Calculated properties

At the PBE+D3(BJ) level, trigonal In₂Ga₆Se₅S₃ (P3m1, no. 156) ([112̄0] axis strained uniaxially by +1.6%) shows a mean transverse normal strain of -0.387 %. According to GGA-PBE, tetragonal ordered Sn₀.₅Ge₀.₅O₂ (I4₁md, no. 109) (remark: doubtful) has a total (electronic + ionic) dielectric constant of 19.3. According to GGA-PBEsol, rhombohedral bismuth cobaltite (BiCoO₃) (R3c, no. 161) (under biaxial strain of +2% in the (0001) plane) has an atomic volume of 11.1 Å³ per atom. At the PET-MAD-S 1.6 (machine-learned potential) level, In2Ga3P5 (R3m) shows an elastic stiffness constant C44 of 35.78 GPa, a Hill-averaged Poisson ratio of 0.262, an estimated Vickers hardness (empirical correlation) of 6.158 GPa, a longitudinal wave speed cL in a polycrystal of 5.361 km/s, a shear sound speed (polycrystalline) of 3.044 km/s and a Debye temperature ΘD from the average sound velocity of 357.4 K. According to PBE+D3(BJ), trigonal LiTi₃Se₆ (P3̄m1, no. 164) has a unit cell dimension a of 3.514 Å, a lattice parameter c of 18.11 Å, a mass density of 5.355 g/cc and a mean distance to the closest neighbouring atom of 2.554 Å. At the HSE06@PBE level, orthorhombic K₂AgBi (Cmcm, no. 63) ([100] axis strained uniaxially by +0.75%) shows a calculated Eg of 1.16 eV. According to WC, Li2TaSbO6 (R-3) has a calculated smallest direct gap of 3.438 eV. At the LAK level, ZnCNi3 (Pm-3m) shows a density of states within about 0.2 eV of the Fermi energy of 0.815 states/eV per atom.